Computed values

Crystal & Symmetry & Case & Theory & Result \\
\hline
Ag$_{2}$S$_{2}$O$_{7}$ & P$\bar{1}$ & (001)-oriented surface, terminated by a half layer of O, with a half layer of O and S beneath & DFT-r2SCAN & outward relaxation of surface O atoms relative to the slab center -0.12 angstrom \\
UMn$_{2}$ & Fd$\bar{3}$m & (110)-oriented surface, terminated by a half layer of Mn, with UMn beneath & DFT-r2SCAN & outward relaxation of surface Mn atoms relative to the slab center 0.05 angstrom \\
CoC4N2H4Cl2 & Cmmm & (021) surface, ending in 0.5 Cl (out of C2Cl) over 2 H, C2Cl0.5 (out of C2Cl) and CoN2 & r2SCAN+rVV10 & outward relaxation of surface Cl atoms relative to the slab center -1.58 angstrom \\
Ca$_{2}$RhAl$_{3}$ & P6$_{3}$/mmc & (0001)-oriented surface, terminated by a half layer of Rh, with Ca beneath & DFT-r2SCAN & outward relaxation of surface Rh atoms relative to the slab center -0.47 angstrom \\
β-Mo$_{2}$N & - & (110)-oriented surface, Mo$_{2}$N-terminated, with Mo$_{2}$N beneath & DFT-r2SCAN & outward relaxation of surface N atoms relative to the slab center 0.22 angstrom; outward relaxation of surface Mo atoms relative to the slab center -0.18 angstrom \\
CaZr$_{4}$(PO$_{4}$)$_{6}$ & R$\bar{3}$ & (0001)-oriented surface, Zr-terminated, with 3 O beneath & DFT-r2SCAN & outward relaxation of surface Zr atoms relative to the slab center -0.67 angstrom \\
stannite Cu$_{2}$CdGeS$_{4}$ & - & (110)-oriented surface, terminated by a half layer of Cu, with S beneath & DFT-r2SCAN & outward relaxation of surface Cu atoms relative to the slab center -0.66 angstrom \\
MgGa$_{2}$ & P6$_{3}$/mmc & (0001)-oriented surface, terminated by a half layer of Mg, with Ga beneath & DFT-r2SCAN & outward relaxation of surface Mg atoms relative to the slab center -0.22 angstrom \\
Li$_{5}$TaO$_{5}$ & C2/m & (001)-oriented surface, terminated by a half layer of Li, with Li and O beneath & DFT-r2SCAN & outward relaxation of surface Li atoms relative to the slab center -0.22 angstrom \\
NbSe5 & Cmcm & (010) surface, ending in 2 Se over Se & r2SCAN+rVV10 & outward relaxation of surface Se atoms relative to the slab center 0.00 angstrom \\
Ni$_{3}$P$_{2}$ & C2/m & (001)-oriented surface, NiP-terminated, with Ni beneath & DFT-r2SCAN & outward relaxation of surface Ni atoms relative to the slab center -0.26 angstrom; outward relaxation of surface P atoms relative to the slab center 0.06 angstrom \\
Ba$_{3}$CoRu$_{2}$O$_{9}$ & Cmcm & (010)-oriented surface, terminated by a half layer of Ba$_{2}$Co$_{2}$, with O beneath & r2SCAN+U & outward relaxation of surface Co atoms relative to the slab center -0.60 angstrom; outward relaxation of surface Ba atoms relative to the slab center -0.15 angstrom \\